First-principles data

When the CaY2Se4 (110) surface (space group Imma, #74) (5.8 Å film) is calculated with DFT-PBEsol, the E_vac − E_VBM is 5.40 eV.

When the SrCaGe (100) surface (space group P4/nmm, #129) (17.1 Å film) is calculated with hybrid DFT (HSE06), the CBM depth below vacuum is 2.47 eV.

We ran HSEsol on Ni7PtSi4 (space group I-42m, #121) and found that its average DOS within approximately ±0.4 eV of the Fermi level is 0.293 states/eV per atom and its enthalpy of mixing ΔH_mix from the I4/mmm end members Pt2Si and Ni2Si is -5.808 meV atom⁻¹.

When the Ba6Pd2Zn (11-20) surface (space group P-31m, #162) (11.8 Å film) is calculated with MACE-MPA-0 (machine-learned potential), the surface energy per unit area is 0.32 J/m2.

We ran DFT (LDA) on the ScGa2AlO6 (001) surface (space group C2/c, #15) (7.7 Å film) and found that its E_vac − E_VBM is 6.77 eV.

When a Vac_O (q = 0) center in Na2Pd3O4 (space group Immm, #71) (36-atom cell, from the pure elements) is calculated with hybrid DFT (HSE06) (remark: doubtful: it includes the strain energy of another functional's geometry), the formation enthalpy is 3.05 eV.

We ran MACE-MPA-0 (machine-learned potential) on a Pb_Cu center (site 2 of 2) in mohite (Cu2SnS3) (1 in 12) and found that its ΔE_sub is 0.86 eV.

We ran optB88-vdW on a Mg_Ag (q = 0) center (site 1 of 3) in Sr2MgAg4Ga3 (space group P-4m2, #115) (30-atom cell) and found that its average DOS within approximately ±0.4 eV of the Fermi level is 0.513 states/eV per atom.

When HfLi2Au2Hg (space group Cm) is calculated with hybrid DFT (HSE06), the volume per atom is 17.9 Å³ per atom.

When the Ta3W3Mo (11-20) surface (space group R3m, #160) (9.0 Å film) is calculated with DFT-PBEsol, the E_vac − E_F is 4.78 eV.

When the (010) surface of Mg6SSe5 (space group C2/m) (11.5 Å film) is calculated with GAM, the CBM depth below vacuum is 3.82 eV.

We ran DFT (r2SCAN) on a B_i (q = 0) center in Ti5Nb3C4 (space group Cm, #8) (24-atom cell) and found that its average DOS within approximately ±0.4 eV of the Fermi level is 0.513 states/eV per atom.

We ran HSEsol on the Co3Si (101) surface (space group I4/mcm, #140) (6.0 Å film) and found that its calculated band gap is 0.00 eV. In the lab, bulk Co3Si (phase not stated) shows a band gap of 0 eV (metallic, no gap).

When LiNbO2 (space group P63/mmc) is calculated with DFT-PBEsol, the calculated widest band gap in the vicinity of the Fermi level is 2.107 eV and the calculated highest occupied to lowest unoccupied eigenvalue gap is 1.664 eV.

We ran MS2 on a Cd_Ge center (next to 6 Pd and 3 Ti) in TiPdGe (space group P-62m, #189) (1 in 9) (remark: doubtful: it includes the strain energy of another functional's geometry) and found that its ΔE_sub is 2.09 eV.

We ran mBEEF on the RuRh4 (001) surface (space group I4/m, #87) (3.8 Å film) and found that its E_vac − E_F is 5.17 eV.

When Mg2NiBr6 (space group C2/m) is calculated with r2SCAN+rVV10, the a is 14.05 Å, the cell length b is 3.760 Å and the unit-cell edge length c is 9.018 Å.

We ran WC on Li2MgTiO4 (space group I-4m2, #119) and found that its calculated E_g^dir is 1.956 eV.

When Co5Cu7 (space group Cmmm) is calculated with DFT (r2SCAN), the heat of formation is 0.12 eV per atom.

When a neutral S-on-Au antisite in AuCu2GaS4 (space group I-42m) (32-atom cell) is calculated with DFT-PBEsol, the average DOS within approximately ±0.4 eV of the Fermi level is 0.550 states/eV per atom.

When TaFe2Pt (space group I-4m2, #119) is calculated with HSEsol, the average DOS within approximately ±0.2 eV of the Fermi level is 0.358 states/eV per atom, the spin polarization around the Fermi energy is -36.08 % and the max. atomic spin moment m_s is 2.913 μ_B.

When a (100) surface slab of Au2Cu8Ge (about 13 Å thick (on the ordered crystal's own axes), with Hg for the outermost Au) is calculated with DFT-PBEsol, the average nearest-neighbour interatomic distance is 2.512 Å, the distance between the outermost atomic planes is 10.98 Å and the distance from a substituted site to the nearest host atom in the film is 2.611 Å.

We ran DFT-PBEsol on ordered CdSiSb0.5As1.5 (space group C2, #5) and found that its heat of formation is -0.04 eV per atom.

We ran rVV10 on a Vac_Sr (q = 0) center in SrZnC2N4 (space group P21/m, #11) (32-atom cell) (remark: doubtful) and found that its net spin magnetisation per cell is 0.444 μ_B and its max. atomic spin moment m_s is 0.093 μ_B.